Computed values

rhombohedral Cs<sub>2</sub>RbMg<sub>3</sub>H<sub>9</sub> (R-3m) by PBEsol+D3(BJ) (remark: doubtful: it includes the strain energy of another functional's geometry) => formation energy from the elements -0.33 eV atom⁻¹
hexagonal ZrRh<sub>2</sub> (P6<sub>3</sub>/mmc) by DFT-LDA => formation energy from the elements -0.74 eV atom⁻¹
cubic LaPtCu<sub>4</sub> (F-43m) by HSE06 hybrid DFT => formation energy from the elements -0.36 eV atom⁻¹
Hg2SeTe (I-42d) by GGA-PBEsol => formation energy from the elements -0.17 eV atom⁻¹
tetragonal Pd<sub>2</sub>AgGa (P4/mmm) by GGA-PBEsol => formation energy from the elements -0.46 eV atom⁻¹
trigonal Ga<sub>3</sub>AlAs<sub>2</sub>Sb<sub>2</sub> (P3m1) by SevenNet-0 (machine-learned potential) => formation energy from the elements -0.26 eV atom⁻¹
cubic K<sub>3</sub>LiO<sub>2</sub> (Pn-3m) by MACE-MPA-0 (machine-learned potential) => formation energy from the elements -1.07 eV atom⁻¹
orthorhombic ZrPdGeSi (Pmn2<sub>1</sub>) by vdW-DF-C09 (remark: doubtful: it includes the strain energy of another functional's geometry) => formation energy from the elements -0.60 eV atom⁻¹
monoclinic Ta<sub>8</sub>Zr<sub>3</sub>Nb (C2/m) by PET-OMAD-S (machine-learned potential) => formation energy from the elements 0.08 eV atom⁻¹
orthorhombic ScSbO<sub>4</sub> (Cmmm) by LAK => formation energy from the elements -2.69 eV atom⁻¹
orthorhombic TlPSSe<sub>2</sub> (Immm) by TM => formation energy from the elements -0.27 eV atom⁻¹
LaIrSb (I41md) by MACE-MPA-0 (machine-learned potential) => formation energy from the elements -0.83 eV atom⁻¹